DFT results

[r²SCAN+rVV10] TlInCl2 in Amm2: cell volume per atom = 28.9 Å3/atom
[r²SCAN] TiNbCoNiSi2 in Pmc21, (1 0 2) surface plane, no spin: surface energy γ = 2.47 J/m²
[the study of doping limits (r²SCAN, against HSE06's band edges)] Cu3PSe4 in I-42m: lowest Fermi level attainable by p-type doping, referenced to the VBM = -0.98 eV, n-type Fermi-level pinning position below the conduction band edge = 0.51 eV
[r²SCAN] AgGaAl2C in R-3m, (0001) surface: surface energy γ = 0.82 J/m²
[r²SCAN] Y2ZrSi2 in P4/mbm: modulus of rigidity = 67 GPa, elastic modulus = 161 GPa
[r²SCAN] SrCaOBrCl in C2/m: formation energy per atom = -2.78 eV/atom
[r²SCAN, for its lowest face] Li2Ir in P63/mmc: surface energy = 0.79 J/m², electron work function = 4.03 eV
[r²SCAN] RuAl6 in Cmcm: cell volume per atom = 15.5 Å3/atom
[r²SCAN] ThIrIn in P-62m, (11-21) surface plane: r2SCAN molecular adsorption energy of CH4 = -0.21 eV
[HSE] RuOsTe4 in P212121: calculated smallest direct band-gap energy E_g,dir = 1.16 eV, calculated band gap with SOC = 1.12 eV
[G0W0 from r²SCAN, before the exciton] Ca4H5(NH)(NH2) in Cm: calculated G₀W₀ quasiparticle gap (excitonic effects neglected) = 4.03 eV
[HSE06 with spin-orbit coupling] K2AgBi in Cmcm: calculated band-gap energy = 1.12 eV
[r²SCAN] Sc2Ti3N6 in C2/m, interstitial He (remark: in a cell of 22 atoms): binding energy for single-He insertion = -0.79 eV, relaxation volume Ω_rel of an interstitial helium atom = 2.7 Å^3
[a calculation of effective masses (r²SCAN on HSE06's structure, without spin-orbit coupling)] LiZn2BS4 in Pnma: VB1–VB2 splitting at the VBM = 0.05 eV
[r²SCAN] Cd3Al2Si3O12 in Ia-3d: D_calc = 5.36 g cm⁻³, E_hull (compound itself excluded from the hull) = -20 meV per atom, cohesive energy (E_coh) = 5.55 eV/atom
[HSE] PdPtTe3 in P21/m: calculated band-gap energy = 0.00 eV
[r²SCAN] SmRuGe in I4/mmm (remark: 4f moments left out): net magnetization = 0.00 μ_B/atom
[r²SCAN+rVV10] BePo in P63mc: bulk modulus B = 52 GPa
[r²SCAN] KCuSc2S4 in Cmcm: net magnetization = 0.00 μ_B/atom
[r²SCAN] CuAl3TeS4 in C2: formation energy per atom = -0.96 eV/atom
[r²SCAN+rVV10] Ba4Te3Br in I4/mmm, neutral Br vacancy, Br-rich: defect formation enthalpy ΔH_f = 4.33 eV
[r²SCANh] NaCl-type ThGe: calculated band-gap energy = 0.00 eV
[r²SCAN] Zr3WReOsSi3 in Pm: net magnetization = 0.00 μ_B/atom
[r²SCAN+rVV10] Mg25SnSe27 in Imm2: D_calc = 4.31 g cm⁻³, E_hull (compound itself excluded from the hull) = 24 meV per atom, cohesive energy (E_coh) = 3.69 eV/atom